DFT results

| compound | space group | system | theory | remark | result |
|---|---|---|---|---|---|
| Cs2CaI2Cl2 | I4/mmm | - | hybrid DFT (HSE06) | - | density 3.142 g/cm³; mean distance to the nearest neighbour 2.995 Å; lattice constant a 6.257 Å; lattice constant c 17.02 Å; mean distance from I to its nearest neighbour 3.128 Å; mean distance from Cl to its nearest neighbour 2.676 Å |
| Ta3Au2 | I4/mmm | (001) slab, 7.6 Å film | HSE03 | - | work function 4.84 eV |
| ordered Cd0.6Zn0.4S | Imm2 | (100) slab, 5.9 Å film | DFT (LDA) | - | ionization energy 5.97 eV |
| B2 PdAl | Pm-3m | - | DFT-PBEsol | - | volume 14.1 Å³/atom |
| V6W5Mo | Immm | - | r2SCAN+SOC | - | theoretical band gap 0.00 eV |
| Ir2ZnGa | P4/mmm | (110) slab, 12.7 Å film | r2SCAN+SOC | doubtful | density of states within about 0.2 eV of the Fermi level 0.520 states/eV per atom |
| Ba4GeP | Fddd | Si substituting for Ge, 1 in 4 | mBEEF | - | density of states within about 0.4 eV of the Fermi level 0.503 states/eV per atom |
| Hf2CN4 | P-3m1 | (10-11) slab, 5.7 Å film | DFT (r2SCAN) | - | ionization energy 5.81 eV |
| Ge2Sb4Se3Te5 | R3m | - | rVV10 | - | formation energy -0.15 eV/atom |
| Ti3Ru | Cmcm | Ni substituting for Ru, 1 in 8 | DFT (r2SCAN) | - | lattice constant a 6.436 Å; lattice constant b 8.941 Å; lattice constant c 4.320 Å; mean distance from the doped site to its 8 nearest neighbours 2.721 Å; change in volume per atom -0.343 % |
| MgSn5Te6 | C2/m | (010) surface, 6.6 Å film | DFT (r2SCAN) | - | surface energy 0.44 J/m2 |
| Pt3TeS4Se | - | sheet | DFT (r2SCAN) | - | lattice constant a 6.296 Å; height between the outermost atoms 2.746 Å |